{"formula": "TiMoSi4C6", "sg": "Pmm2", "xc": "MACE-MPA-0 (machine-learned potential)", "B0 [GPa]": 187}
{"formula": "SrCaSnO4", "sg": "Pmc21", "xc": "rigid-ion Morse (force field)", "B0 [GPa]": 114}
{"formula": "ZrAuGe2", "sg": "P4/nmm", "xc": "GGA-PBEsol", "B0 [GPa]": 130}
{"formula": "In5GaSb5As", "sg": "P3m1", "xc": "GGA-PBEsol", "B0 [GPa]": 45}
{"formula": "ScBiSe3", "sg": "P21/m", "xc": "r²SCAN", "B0 [GPa]": 30}
{"formula": "Ag3TaSe2Te2", "sg": "Cmm2", "xc": "PET-OMAD-S (machine-learned potential)", "B0 [GPa]": 23}
{"formula": "Ga6N5As", "sg": "P31m", "xc": "GGA-PBEsol", "B0 [GPa]": 155}
{"formula": "Ba2TiTaO6", "sg": "P4/mmm", "xc": "r²SCAN", "B0 [GPa]": 181}
{"formula": "ordered Hg0.25Mg0.75O", "sg": "P-4m2", "xc": "MACE-MPA-0 (machine-learned potential)", "B0 [GPa]": 100}
{"formula": "Cu2CdSnS2TeSe", "sg": "P1", "xc": "GGA-PBEsol", "B0 [GPa]": 64}
{"formula": "SrAlZn2Si2", "sg": "P-3m1", "xc": "GGA-PBEsol", "B0 [GPa]": 63}
{"formula": "Al4BAs3P2", "sg": "R3m", "xc": "PET-OMat-S (machine-learned potential)", "B0 [GPa]": 79}
{"formula": "LuCuSi", "sg": "P63mc", "xc": "GGA-PBEsol", "B0 [GPa]": 111}
{"formula": "CaRuCdH6", "sg": "Cm", "xc": "GGA-PBEsol", "B0 [GPa]": 73}
{"formula": "Sc4NbV3Si4", "sg": "I-42m", "xc": "MACE-MPA-0 (machine-learned potential)", "remark": "doubtful: the cell is unstable against strain in DFT", "B0 [GPa]": 104}
{"formula": "AuCuGa2O4", "sg": "P-6m2", "xc": "GGA-PBEsol", "B0 [GPa]": 172}
{"formula": "V4AgAlC2", "sg": "P-6m2", "xc": "PET-OMat-S (machine-learned potential)", "B0 [GPa]": 152}
{"formula": "GaAl2Sb3", "sg": "C2221", "xc": "GGA-PBEsol", "B0 [GPa]": 53}
{"formula": "YRhAuCd", "sg": "Pmmm", "xc": "MACE-MPA-0 (machine-learned potential)", "B0 [GPa]": 96}
{"formula": "SrMg2PAs", "sg": "P3m1", "xc": "GGA-PBEsol", "B0 [GPa]": 54}
{"formula": "ZnSnF6", "sg": "P312", "xc": "GGA-PBEsol", "B0 [GPa]": 49}
{"formula": "VCr3Ru4", "sg": "Im-3m", "xc": "PET-OMat-S (machine-learned potential)", "B0 [GPa]": 178}
{"formula": "PdPbS4", "sg": "C2/m", "xc": "rVV10", "B0 [GPa]": 48}
{"formula": "TiRuCoP2", "sg": "I-4m2", "xc": "GGA-PBEsol", "B0 [GPa]": 222}